Computed values

* Mn3ZnGe2 (No. 191): HSE03 density of states within about 0.2 eV of the Fermi energy 0.346 states/eV per atom, spin polarisation of the electronic states near the Fermi level -15.67 %, largest local spin magnetic moment μ_spin 3.117 Bohr magnetons